Simulation summary

Calculations on the reaction Al(N(CH3)2)I* → Al(N(CH3)2)* + I* on Al/Cu-terminated θ-CuAl2(101) with r2SCAN+rVV10//rev-vdW-DF2 (remark: the same calculation in rev-vdW-DF2 missed its lab check; the surface itself rearranges) yield a forward activation barrier from the adsorbed reactant of 0.41 eV.
With r2SCAN+rVV10, we obtain for the reaction O-Cu(hfac)* + HCOOH → O-Cu(O2CH)* + Hhfac (co-reactant's ligand exchange; following O-H* + Cu(hfac)2 → O-Cu(hfac)* + Hhfac; the grafted Cu is bonded to one O of the surface) on α-cristobalite SiO2(101) with 4.9 single silanols per nm² (1.63 nm² cell) a d_Cu-O (new bond, final state) of 1.84 angstrom.
Calculations on boron replacing magnesium adjacent to titanium replacing magnesium (B<sub>Mg</sub>–Ti<sub>Mg</sub>) in rock salt MgO (charge +2, spin 1/2, about C1 symmetry, nucleus: O with 5 Mg at 2.09 to 2.14 Å and 1 Ti at 2.15 Å, 2.15 Å from the atom with the most spin) with PBEsol on HSE06 geometries yield a ¹⁷O A<sub>iso</sub> of 1.85 MHz, an anisotropic ¹⁷O hyperfine coupling constant b (A∥ = a + 2b) of -2.73 MHz, a ¹⁷O C<sub>Q</sub> of -0.78 MHz and an atomic spin population (Voronoi partitioning) of 0.021 electrons.
With r²SCAN, we obtain for NaCl-type GaN with 8.33% Mg and 8.33% Sn substitution on the cation sublattice (fully relaxed Ga<sub>40</sub>Mg<sub>4</sub>Sn<sub>4</sub>N<sub>48</sub> supercell, one special quasi-random structure) (remark: not checked against measurements) an a-axis lattice parameter of 4.264 angstrom.
With r2SCAN+rVV10 on rescaled PBEsol geometries, we obtain for the open [11-2] step on the (111) surface of Co (Fm-3m) (non-reconstructed (354) vicinal slab, 1 ML step height, 9.8 Å terrace width) (remark: this method missed its lab check) an E<sub>step</sub> per period along the step of 804 meV and a step energy per unit length of 187.4 meV/Å.
With HSE06 on r2SCAN geometries, we obtain for an O atom (bonded to 2 In and 1 Zn at 1.95 to 2.13 Å) in non-crystalline In-Zn oxide of metal composition In:Zn = 1:2 (defect-free, melt-quenched sample 4) (remark: such values missed their lab check; a learned potential made the glass) a C_Q (e²qQ/h) of ¹⁷O of 3.18 MHz.
With TASK on r2SCAN+rVV10 geometries, we obtain for a shorted capacitor of polar (Pca21) ZrO2 (001) between W(110) electrodes (10 cation planes thick, bcc W strained to fit the film, abrupt single-domain model, polarization counted from cubic fluorite) (remark: the same calculation in HSE06 missed its lab check) a Schottky barrier for electrons Φ<sub>Bn</sub> (P away from the contact) of 1.92 eV, an electron barrier height for polarization directed toward the interface of 2.25 eV, a p-type SBH (polarization away from the interface) of 3.19 eV and a Φ<sub>p</sub> (P pointing toward the interface) of 2.87 eV.
With transition-state theory on rev-vdW-DF2//r2SCAN+rVV10, we obtain for the reaction O-H* + Ta(NMe2)5 → O-Ta(NMe2)4* + HNMe2 (first ligand exchange) on Ge(100)-(2×1), with one OH and one H on each dimer, and every OH on the same side of the row (1.28 nm² cell) (remark: r2SCAN+rVV10 missed its lab check on barriers) a log10[k(100 °C)/s⁻¹], starting from the adsorbed state of 12.0, a log10[k(200 °C)/s⁻¹], starting from the adsorbed state of 12.0, a log10[k(300 °C)/s⁻¹], starting from the adsorbed state of 12.1 and a log10[k(400 °C)/s⁻¹], starting from the adsorbed state of 12.1.
Calculations on Os on Al's site at the 1/2⟨110⟩ 60° dislocation in Al (Fm-3m) (Burgers vector 1/2⟨110⟩, line along ⟨110⟩, glide plane (111), one defect per 8.5 Å of line) with PBEsol (remark: the same calculation in r2SCAN missed its lab check) yield a binding energy to the dislocation (positive = attractive) of 0.26 eV.
Calculations on N<sub>2</sub> on C<sub>2</sub>H<sub>5</sub>-precovered Ru(0001) (4.9 C<sub>2</sub>H<sub>5</sub>/nm²) (simulation cell of 1.02 nm² in the surface plane) with rev-vdW-DF2 (remark: this method missed its lab check on clean surfaces; the layer has a lower arrangement that the search missed; the search may have missed a lower arrangement of the layer) yield an adsorption energy ΔE<sub>ads</sub> (exothermic negative) of -0.78 eV and a change in adsorption energy relative to the clean surface (positive = weaker binding) of -0.04 eV.
With ωB97M-V/C-PCM//B3LYP-D4, we obtain for the wet HF etch of the Si-O bond in SiH(CH<sub>3</sub>)<sub>2</sub>-OSiH<sub>3</sub>, a cluster representing a silylated oxide or low-k film (associative pathway, 3 additional explicit waters, etchant concentration 1 mol/L) (remark: this method missed its lab check) a free energy of activation ΔG<sub>act</sub> (25 °C, max. rise from reactants or any prior minimum) of 97.1 kJ/mol and a log₁₀(k<sub>TST</sub>/s⁻¹) per bond (25 °C, [etchant] = 1 M) of -4.2.
With r2SCAN+rVV10 on r2SCAN geometries, we obtain for the recoil ejection of Al from the surface of OH,H-passivated AlN(10-10) (1 OH per outermost Al, 1 H per outermost N) (PKA: Al with 4 Al–N bonds to the surface, depth from topmost atom: 3.09 Å, direction: outward normal, cell: 0.93 nm², temperature: 0 K) (remark: not checked against measurements) an unrelaxed binding energy of Al (cost of removal as a neutral atom, all atoms fixed) of 14.11 eV.